{"compound": "Fe2 Ga1 Ru1", "space_group": "Fm-3m", "method": "DFT (PBEsol)", "ρ_calc [g/cm^3]": 9.481, "nearest-neighbor distance averaged over all atoms [Å]": 2.523, "cell length a [Å]": 5.828, "⟨d_NN⟩ (Ru site, 8-fold coordination) [Å]": 2.523}